* ScZr3 (space group Pmm2): r2SCAN cell volume per atom 23.6 Å³ per atom
* tetragonal BaAg6Sn2 (space group P4/mmm), Mössbauer hyperfine parameters of 119Sn: r2SCAN Sn isomer shift δ (vs. CaSnO3 or SnO2) 1.95 mm/s, QS(Sn) -0.97 mm/s, electric field gradient (EFG) V_zz at tin nuclei 11.7 ×10²¹ V/m², asymmetry parameter of the electric field gradient at Sn 0.00
* Ho3Ru2Ge3 (space group Cmcm), 99Ru Mössbauer spectrum: r2SCAN isomer shift at Ru nuclei with respect to a metallic Ru absorber -0.38 mm/s, Ru quadrupole coupling constant -0.46 mm/s, electric field gradient (EFG) V_zz at ruthenium nuclei -5.91 ×10²¹ V/m², asymmetry parameter of the electric field gradient at Ru 0.53
* Sr3Pb(CO3)4 (space group R32): r2SCAN electron band mass 5.00 m_e
* Sr2TmWO6 (space group C2/m): r2SCAN+U (remark: 4f levels left out) distance to the convex hull 3 meV atom⁻¹, mass per unit volume 7.55 g/cm^3, net moment of the non-4f electrons 0.00 μB per formula unit
* tetragonal Ba2MgPd4Sn3 (space group P-4m2): r2SCAN mean Bader basin volume V_Bader of Ba 26.5 Å³, mean Bader basin volume V_Bader of Mg 8.2 Å³, mean Bader basin volume V_Bader of Pd 26.6 Å³, mean Bader basin volume V_Bader of Sn 25.1 Å³
* orthorhombic Y6Ga2Bi (space group Immm): r2SCAN net magnetic moment μ 0.00 μB per atom
* orthorhombic Tb3Au3Ga8 (space group Immm): r2SCAN bare intraband plasma frequency ħω_p 2.92 eV, minimum unscreened ħω_p over polarizations 2.60 eV, lowest bulk plasmon energy 14.12 eV, total solar absorptance of an opaque surface 38 %, VLT (10 nm film) 13 %, spectral extent of optical hyperbolicity 0.00 eV